formula	system	method	remark	result
the aqueous oxidation of the Ga-Sb bond of GaCl2(H2O)-SbH2 (a cluster model of GaSb) by Br2	3 further explicit waters, etchant at 1 mol/L, multistep oxidation	PBE0-D3(BJ)/SMD//B3LYP-D4	this method missed its lab check; a deeper minimum may come first, from which it would be higher; rough, as its top isn't a saddle; the metal has fewer neighbors than in many solids, so may react far more easily than its film; the metal may hold too few waters; ωB97M-V's barriers on metals are below measured ones	Gibbs energy barrier at 25 °C (largest rise from the reactants or any minimum reached first) 13.9 kJ/mol; log10 of the Eyring rate per bond in s⁻¹ (25 °C, 1 mol/L of etchant) 10.4
cleavage of the Si–O bond in the Ti silicate model cluster Si(OH)3-OTi(OH)3 by aqueous HF	3 extra explicit H2O, [etchant] = 1 M, associative pathway	PBE0-D3(BJ)/SMD//B3LYP-D4	this method missed its lab check; the metal has fewer neighbors than in many solids, so may react far more easily than its film; the metal may hold too few waters; forms with a further bridge, which can be much lower, were left out	Gibbs energy barrier at 25 °C (largest rise from the reactants or any minimum reached first) 44.7 kJ/mol; log10 of the Eyring rate per bond in s⁻¹ (25 °C, 1 mol/L of etchant) 5.0
the aqueous cleavage of the Hf-O bond of Hf(OH)3-OY(OH)2(H2O) (a cluster model of doped or mixed HfO2) by HF with H3O⁺	3 further explicit waters, etchant at 1 mol/L, its parts already together, a path on which the metal first binds the new group	r2SCAN-D4/SMD//B3LYP-D4	this method missed its lab check; the metal has fewer neighbors than in many solids, so may react far more easily than its film; the metal may hold too few waters; ωB97M-V's barriers on metals are below measured ones; forms with a further bridge, which can be much lower, were left out	Gibbs energy barrier at 25 °C (largest rise from the reactants or any minimum reached first) 44.7 kJ/mol; log10 of the Eyring rate per bond in s⁻¹ (25 °C, 1 mol/L of preassociated etchant) 5.0
H3PO4 attack on a Si(OH)3-OSiH3 cluster representing SiO2 with Si–O bond rupture in aqueous medium	1 extra explicit water, etchant concentration 1 mol dm⁻³, secondary associative pathway (the lowest path found is another)	ωB97M-V/C-PCM//B3LYP-D4	this method missed its lab check	Gibbs energy barrier at 25 °C (largest rise from the reactants or any minimum reached first) 82.8 kJ/mol
the aqueous cleavage of the Si-H bond of SiH(GeH3)(OH)-H (a cluster model of SiGe) by OH⁻	3 further explicit waters, etchant at 1 mol/L, an alternative to the lowest path found, associative path	ωB97M-V/SMD//B3LYP-D4	this method missed its lab check	Gibbs energy barrier at 25 °C (largest rise from the reactants or any minimum reached first) 58.7 kJ/mol
the aqueous cleavage of the In-N bond of In(OH)2(H2O)-NH2 (a cluster model of InN) by HBr	3 further explicit waters, etchant at 1 mol/L, its parts already together, a path on which the metal first binds the new group	r2SCAN-D4/SMD//B3LYP-D4	this method missed its lab check; the metal has fewer neighbors than in many solids, so may react far more easily than its film; the metal may hold too few waters; ωB97M-V's barriers on metals are below measured ones	Gibbs energy barrier at 25 °C (largest rise from the reactants or any minimum reached first) 48.5 kJ/mol; log10 of the Eyring rate per bond in s⁻¹ (25 °C, 1 mol/L of preassociated etchant) 4.3
water attack facilitated by NH3(aq) on the SiN_x model cluster Si(NHSiH3)(NH2)2-NH2 with rupture of the Si–N bond	3 extra explicit H2O, [etchant] = 1 M, associative pathway	PBE0-D3(BJ)/SMD//B3LYP-D4	this method missed its lab check; ωB97M-V's Si-N barriers are far below those from measured etch rates	Gibbs energy barrier at 25 °C (largest rise from the reactants or any minimum reached first) 57.8 kJ/mol; log10 of the Eyring rate per bond in s⁻¹ (25 °C, 1 mol/L of etchant) 2.7
the aqueous oxidation of the Si-Ge bond of SiH2(OH)-GeH3 (a cluster model of SiGe) by ClO⁻	3 further explicit waters, etchant at 1 mol/L, one-step oxidation	DLPNO-CCSD(T)/CBS//B3LYP-D4 plus ωB97M-V/SMD solvation	this method missed its lab check; only the oxidant's O transfer was searched, and its Cl transfer may be much faster; ωB97M-V's barriers for Ge and SiGe are far above those from measured etch rates	Gibbs energy barrier at 25 °C (largest rise from the reactants or any minimum reached first) 38.1 kJ/mol; log10 of the Eyring rate per bond in s⁻¹ (25 °C, 1 mol/L of etchant) 6.1
Al–As bond cleavage in Al(OH)2(H2O)-AsH2 (a cluster model of AlAs) by OH⁻ in aqueous solution	hydrolysis in 1 M etchant with 3 extra explicit solvent waters	PBE0-D3(BJ)/SMD//B3LYP-D4	this method missed its lab check; the metal has fewer neighbors than in many solids, so may react far more easily than its film; the metal may hold too few waters; ωB97M-V's barriers on metals are below measured ones	Gibbs energy barrier at 25 °C (largest rise from the reactants or any minimum reached first) 24.4 kJ/mol; log10 of the Eyring rate per bond in s⁻¹ (25 °C, 1 mol/L of etchant) 8.5
H3PO4 attack on a Ga(OH)2(H2O)-PH2 cluster representing GaP with Ga–P bond rupture in aqueous medium	no extra explicit waters, [etchant] = 1 mol/L, route where the incoming group first coordinates the metal	PBE0-D3(BJ)/SMD//B3LYP-D4	this method missed its lab check; the metal has fewer neighbors than in many solids, so may react far more easily than its film; the metal may hold too few waters; ωB97M-V's barriers on metals are below measured ones	Gibbs energy barrier at 25 °C (largest rise from the reactants or any minimum reached first) 49.0 kJ/mol; log10 of the Eyring rate per bond in s⁻¹ (25 °C, 1 mol/L of etchant) 4.2
low-k OSG Si-C hydrolysis (aqueous, ethylenediamine-assisted, cluster model Si(OH)2F-CH3)	3 extra explicit H2O, [etchant] = 1 M, associative pathway	r2SCAN-D4/SMD//B3LYP-D4	this method missed its lab check	Gibbs energy barrier at 25 °C (largest rise from the reactants or any minimum reached first) 121.5 kJ/mol; log10 of the Eyring rate per bond in s⁻¹ (25 °C, 1 mol/L of etchant) -8.5
SiH3-SiH3/HF2⁻ etch reaction (silicon cluster model, Si-Si bond breaking, aqueous)	extra explicit H2O: 2, etchant: 1 M, path: second alternative to the lowest found, mechanism: associative	ωB97M-V/C-PCM//B3LYP-D4	this method missed its lab check	Gibbs energy barrier at 25 °C (largest rise from the reactants or any minimum reached first) 90.6 kJ/mol
water attack facilitated by H2SO4(aq) on the SiN_x model cluster Si(NHSiH3)2F-NHSiH3 with rupture of the Si–N bond	extra explicit H2O: 3, etchant: 1 mol/L, preassociated, mechanism: associative	PBE0-D3(BJ)/SMD//B3LYP-D4	this method missed its lab check; another of the molecules may react from a side branch more easily; ωB97M-V's Si-N barriers are far below those from measured etch rates	Gibbs energy barrier at 25 °C (largest rise from the reactants or any minimum reached first, even off the path) 38.3 kJ/mol; log10 of the Eyring rate per bond in s⁻¹ (25 °C, 1 mol/L of preassociated etchant) 6.1
Zn-O cleavage step in wet etching of In, Ga, Zn or Sn oxide (e.g. IGZO or ITO) with aqueous H3PO4 (cluster model Zn(OH)(H2O)2-OSn(OH)3)	3 added explicit waters, c(etchant) = 1 mol/L, via initial addition of the new group to the metal	ωB97M-V/SMD//B3LYP-D4	this method missed its lab check; the metal has fewer neighbors than in many solids, so may react far more easily than its film; the metal may hold too few waters; ωB97M-V's barriers on metals are below measured ones; forms with a further bridge, which can be much lower, were left out	Gibbs energy barrier at 25 °C (largest rise from the reactants or any minimum reached first) 16.6 kJ/mol; log10 of the Eyring rate per bond in s⁻¹ (25 °C, 1 mol/L of etchant) 9.9
Si-Si bond breaking in SiH(OH)-Si by H2O with H3PO4 assistance, edge site, ten-atom Si cage with H termination, (100)-face cluster model, aqueous	3 added explicit waters, c(etchant) = 1 mol/L, direct no-adduct path instead of the lowest path located	PBE0-D3(BJ)/SMD//B3LYP-D4	this method missed its lab check	Gibbs energy barrier at 25 °C (largest rise from the reactants or any minimum reached first) 98.3 kJ/mol
aqueous cleavage of the Ge-H bond of GeH2(GeH3)-H (a cluster model of germanium) by HF with H3O⁺	explicit solvation by 3 extra waters, 1 molar etchant in preassociated form, direct channel, not via an adduct	LC-ωPBE-D3(BJ)/SMD//B3LYP-D4	this method missed its lab check; ωB97M-V's barriers for Ge and SiGe are far above those from measured etch rates	Gibbs energy barrier at 25 °C (largest rise from the reactants or any minimum reached first) 137.9 kJ/mol; log10 of the Eyring rate per bond in s⁻¹ (25 °C, 1 mol/L of preassociated etchant) -11.4
aqueous-phase F⁻ attack that cleaves the Si–N bond of the SiN_x model cluster Si(OH)3-NHSi(NH2)3	3 extra explicit H2O, [etchant] = 1 M, associative pathway	LC-ωPBE-D3(BJ)/SMD//B3LYP-D4	this method missed its lab check; ωB97M-V's Si-N barriers are far below those from measured etch rates	Gibbs energy barrier at 25 °C (largest rise from the reactants or any minimum reached first) 75.2 kJ/mol; log10 of the Eyring rate per bond in s⁻¹ (25 °C, 1 mol/L of etchant) -0.4
aqueous Si–N bond breaking in Si(NH2)2(OH)–N(SiH3)2 (model cluster for silicon nitride) by the HO2⁻ ion without breaking its O–O bond	extra explicit waters: 3, etchant: 1 M, mechanism: associative, path: alternative to the lowest found	r2SCAN-D4/SMD//B3LYP-D4	this method missed its lab check; ωB97M-V's Si-N barriers are far below those from measured etch rates	Gibbs energy barrier at 25 °C (largest rise from the reactants or any minimum reached first) 55.9 kJ/mol
Si-O cleavage by aqueous HF/HCl in a Si(OSiH3)3-OSiH3 cluster representing SiO2	extra explicit H2O: 3, etchant: 1 mol/L, preassociated, mechanism: associative	PBE0-D3(BJ)/SMD//B3LYP-D4	this method missed its lab check	Gibbs energy barrier at 25 °C (largest rise from the reactants or any minimum reached first) 77.6 kJ/mol; log10 of the Eyring rate per bond in s⁻¹ (25 °C, 1 mol/L of preassociated etchant) -0.8
the aqueous cleavage of the Sn-O bond of Sn(CH3)2(OH)-OSn(OH)2CH3 (a cluster model of a tin-oxo resist) by F⁻	3 further explicit waters, etchant at 1 mol/L, a path on which the metal first binds the new group	ωB97M-V/SMD//B3LYP-D4	this method missed its lab check; rough, as its top isn't a saddle; the metal has fewer neighbors than in many solids, so may react far more easily than its film; the metal may hold too few waters; ωB97M-V's barriers on metals are below measured ones; forms with a further bridge, which can be much lower, were left out	Gibbs energy barrier at 25 °C (largest rise from the reactants or any minimum reached first) 26.2 kJ/mol; log10 of the Eyring rate per bond in s⁻¹ (25 °C, 1 mol/L of etchant) 8.2
the aqueous cleavage of the Si-N bond of Si(NH2)2(OH)-NHSiH3 (a cluster model of silicon nitride) by F⁻	2 further explicit waters, etchant at 1 mol/L, associative path	ωB97M-V/C-PCM//B3LYP-D4	this method missed its lab check; ωB97M-V's Si-N barriers are far below those from measured etch rates	Gibbs energy barrier at 25 °C (largest rise from the reactants or any minimum reached first) 69.7 kJ/mol; log10 of the Eyring rate per bond in s⁻¹ (25 °C, 1 mol/L of etchant) 0.6
HF attack on a GeH(SiH3)2-OH cluster representing SiGe with Ge–O bond rupture in aqueous medium	3 added explicit waters, c(etchant) = 1 mol/L, direct no-adduct path instead of the lowest path located	LC-ωPBE-D3(BJ)/SMD//B3LYP-D4	this method missed its lab check	Gibbs energy barrier at 25 °C (largest rise from the reactants or any minimum reached first) 64.9 kJ/mol
the aqueous cleavage of the Y-O bond of Y(OH)2(H2O)-OSi(OH)3 (a cluster model of a silicate of Y) by F⁻	3 further explicit waters, etchant at 1 mol/L, a path on which the metal first binds the new group	ωB97M-V/SMD//B3LYP-D4	this method missed its lab check; the metal has fewer neighbors than in many solids, so may react far more easily than its film; the metal may hold too few waters; ωB97M-V's barriers on metals are below measured ones; forms with a further bridge, which can be much lower, were left out	Gibbs energy barrier at 25 °C (largest rise from the reactants or any minimum reached first) 33.6 kJ/mol; log10 of the Eyring rate per bond in s⁻¹ (25 °C, 1 mol/L of etchant) 6.9
H3PO4 attack on a Hf(OH)3-OHf(OH)3 cluster representing HfO2 with Hf–O bond rupture in aqueous medium	+2 explicit H₂O, c(etchant) = 1 mol/L, metal first coordinates the entering group, alternative to the most favorable path found	LC-ωPBE-D3(BJ)/SMD//B3LYP-D4	this method missed its lab check; the metal has fewer neighbors than in many solids, so may react far more easily than its film; the metal may hold too few waters; ωB97M-V's barriers on metals are below measured ones; forms with a further bridge, which can be much lower, were left out	Gibbs energy barrier at 25 °C (largest rise from the reactants or any minimum reached first) 50.5 kJ/mol
cleavage of the Si–Si bond in the Si cluster model SiF3-SiH2SiH3 by aqueous OH⁻	3 extra explicit H2O, [etchant] = 1 M, associative pathway	ωB97M-V/C-PCM//B3LYP-D4	this method missed its lab check	Gibbs energy barrier at 25 °C (largest rise from the reactants or any minimum reached first) 59.6 kJ/mol; log10 of the Eyring rate per bond in s⁻¹ (25 °C, 1 mol/L of etchant) 2.3
Si–N bond cleavage in Si(NH2)(OH)2-N(SiH3)2 (a silicon nitride cluster model) by OH⁻ with N(CH3)4⁺ in aqueous solution	extra explicit H2O: 3, etchant: 1 mol/L, preassociated, mechanism: associative	ωB97M-V/C-PCM//B3LYP-D4	this method missed its lab check; ωB97M-V's Si-N barriers are far below those from measured etch rates	Gibbs energy barrier at 25 °C (largest rise from the reactants or any minimum reached first) 62.2 kJ/mol; log10 of the Eyring rate per bond in s⁻¹ (25 °C, 1 mol/L of preassociated etchant) 1.9
oxidation of the Si–Si bond in the silicon cluster model Si(OH)3–Si(SiH3)3 by aqueous peracetic acid	reactants plus 3 explicit H2O, etchant conc. 1 M, multistep oxidative route	PBE0-D3(BJ)/SMD//B3LYP-D4	this method missed its lab check	Gibbs energy barrier at 25 °C (largest rise from the reactants or any minimum reached first) 69.0 kJ/mol; log10 of the Eyring rate per bond in s⁻¹ (25 °C, 1 mol/L of etchant) 0.7
the aqueous cleavage of the Si-O bond of Si-OH at a corner of the cube Si8O12, whose other corners bear H (a cluster model of SiO2) by H3PO4	3 further explicit waters, etchant at 1 mol/L, associative path	ωB97M-V/SMD//B3LYP-D4	this method missed its lab check; a structure keeps a stray imaginary mode; the vibrations don't confirm a saddle	Gibbs energy barrier at 25 °C (largest rise from the reactants or any minimum reached first) 79.7 kJ/mol; log10 of the Eyring rate per bond in s⁻¹ (25 °C, 1 mol/L of etchant) -1.2; log10 of the second-order Eyring rate constant per bond in L mol⁻¹ s⁻¹ (25 °C, dilute limit) -1.2
rupture of the Si–H bond on acid (H3O⁺) hydrolysis of SiF3-H in water	extra explicit waters: 3, etchant: 1 M, mechanism: associative, path: alternative to the lowest found	ωB97M-V/C-PCM//B3LYP-D4	this method missed its lab check; probably too high, as the hydronium must stay beside the bond	Gibbs energy barrier at 25 °C (largest rise from the reactants or any minimum reached first) 118.5 kJ/mol
Si etch reaction in which OH⁻(aq) accompanied by N(CH3)4⁺(aq) cleaves the Si-Si bond of the model cluster SiH2(OH)-SiH3	extra explicit H2O: 3, etchant: 1 mol/L, preassociated, mechanism: associative	ωB97M-V/SMD//B3LYP-D4	this method missed its lab check	Gibbs energy barrier at 25 °C (largest rise from the reactants or any minimum reached first) 53.2 kJ/mol; log10 of the Eyring rate per bond in s⁻¹ (25 °C, 1 mol/L of preassociated etchant) 3.5
HO2⁻-mediated scission of Ti-N in TiF3-NHTi(OH)3 (oxidised-surface cluster model of Ti nitride) in water, without breaking the O-O bond of HO2⁻	3 added explicit waters, c(etchant) = 1 mol/L, via initial addition of the new group to the metal	PBE0-D3(BJ)/SMD//B3LYP-D4	this method missed its lab check; the metal has fewer neighbors than in many solids, so may react far more easily than its film; the metal may hold too few waters; ωB97M-V's barriers on metals are below measured ones; forms with a further bridge, which can be much lower, were left out	Gibbs energy barrier at 25 °C (largest rise from the reactants or any minimum reached first) 30.6 kJ/mol; log10 of the Eyring rate per bond in s⁻¹ (25 °C, 1 mol/L of etchant) 7.4
aqueous cleavage of the Si-C bond of Si(OH)2F-CH2SiH3 (a cluster model of SiC or SiCO) by OH⁻ with N(CH3)4⁺	extra explicit H2O: 3, etchant: 1 mol/L, preassociated, mechanism: associative	ωB97M-V/C-PCM//B3LYP-D4	this method missed its lab check	Gibbs energy barrier at 25 °C (largest rise from the reactants or any minimum reached first) 110.3 kJ/mol; log10 of the Eyring rate per bond in s⁻¹ (25 °C, 1 mol/L of preassociated etchant) -6.5